Calculated properties

| Formula | Symmetry | Functional | Result |
|---|---|---|---|
| KCoAsO4 | R-3 | r2SCAN+U | elastic constant (C11) 125 GPa; elastic constant (C12) 52.7 GPa; elastic constant (C13) 33.3 GPa; elastic constant (C33) 117 GPa; elastic constant (C44) 18.3 GPa; elastic constant (C14) 2.3 GPa |
| RbSn2Br5 | I4/mcm | r2SCAN+rVV10 | elastic constant (C11) 29.6 GPa; elastic constant (C12) 13.7 GPa; elastic constant (C13) 9.0 GPa; elastic constant (C33) 22.4 GPa; elastic constant (C44) 10.6 GPa; elastic constant (C66) 15.3 GPa |
| niobium dioxyfluoride (NbO2F) | Cc | r2SCAN meta-GGA | elastic constant (C44) 55.4 GPa; elastic constant (C55) 37.3 GPa; elastic constant (C66) 69.1 GPa; elastic constant (C15) 14.4 GPa; elastic constant (C25) -17.5 GPa; elastic constant (C35) -5.7 GPa |
| Sr4CrMoO8 | C2/m | r2SCAN+U | elastic constant (C46) -3.5 GPa |